Computed values

| formula | case | theory | remark | result |
|---|---|---|---|---|
| V_Si-3H complex near the Si2N2O/Si(001) interface | 3.5 Å from interface 1 on the Si side | TASK | one site in one model; one charge is only metastable; an unsure charge correction; the same calculation in HSE06 missed its lab check | ε(+3/+2) − E_VBM, Si -0.51 eV |
| a Si dangling bond (backed by two Si and one O) with added S near the interface of HfO2 on Si(001) | 0.5 Å into the Si from interface 1, the upper (001) face of Si against HfO2 | TASK | one site in one model; one charge is only metastable; a lower structure may be missing; the passivant also bonds to other atoms; the same calculation in HSE06 missed its lab check | ε(0/-1) − E_VBM, Si -0.08 eV |
| gold substituting for silicon with added hydrogen close to the interface between Si4O5N2 and Si(001) | 3.4 Å from interface 1 on the Si side | HSE06 | one site in one model; one charge is only metastable; not checked against measurements | ε(-1/-2) − E_VBM, Si 1.22 eV |
| O vacancy with added 2 H near the interface of La-doped HfO2/SiO2 on Si(001) | 0.2 Å into amorphous HfO2 from interface 2, the first SiO2/HfO2 interface | TASK | one site in one model; one charge is only metastable; the passivant doesn't stay bonded at the defect; its depth differs with its charge; the same calculation in HSE06 missed its lab check | ε(+4/+3) − E_VBM, Si 1.37 eV; ε(+4/+2) − E_VBM, Si -0.26 eV; ε(+3/+2) − E_VBM, Si -1.89 eV |
| B interstitial near the SiO2/Si(001) interface (model 2) | 0.6 Å into the Si from interface 1, bonded to 2 O + 1 Si at charge +1, bonded to 2 O + 1 Si at charge -1 | r2SCAN | one site in one model; includes a wider rearrangement of the stack; not converged with the cell's size; the same calculation in HSE06 missed its lab check | ε(+1/0) − E_VBM, Si 0.11 eV |
| vacant O site near the interface of the ZrO2/SiO2 stack on the (001) face of Si | a-ZrO2, 4.7 Å from interface 3 = 2nd SiO2/ZrO2 interface, 3×Zr coordination | TASK | one site in one model; one charge is only metastable; the glass itself may hold the carrier; the defect moves or rebonds away from this site; not converged with the cell's size; a lower structure may be missing; the same calculation in HSE06 missed its lab check | ε(+2/-1) − E_VBM, Si 1.16 eV |
| nitrogen vacancy with added fluorine near the interface between Si3N4 and (001) silicon | within non-crystalline Si3N4, 3.7 Å from interface no. 1 | HSE06 | one site in one model; a metastable level; this method missed its lab check | ε(+2/+1) − E_VBM, Si 1.06 eV |
| O vacancy with added 2 H near the interface of Hf0.5Zr0.5O2/SiO2 on Si(001) | 0.1 Å into amorphous Hf0.5Zr0.5O2 from interface 2, the first SiO2/Hf0.5Zr0.5O2 interface | r2SCAN | one site in one model; one charge is only metastable; includes a wider rearrangement of the stack; the same calculation in HSE06 missed its lab check | ε(+2/0) − E_VBM, Si -0.01 eV |
| an O vacancy near the interface of Al2O3 on Si(001) | 5.3 Å into the amorphous Al2O3 from interface 2, the lower (001) face of Si against Al2O3, at a site bonded to 3 Al | HSE06 | one site in one model; includes a wider rearrangement of the stack; not converged with the cell's size; a lower structure may be missing; this method missed its lab check | ε(+2/0) − E_VBM, Si 0.81 eV; distance of the (+2/0) trap level below EC of Si 0.32 eV; defect level (+2/0) above EV of a-Al2O3 3.81 eV; EC − Et (+2/0, a-Al2O3) 1.62 eV |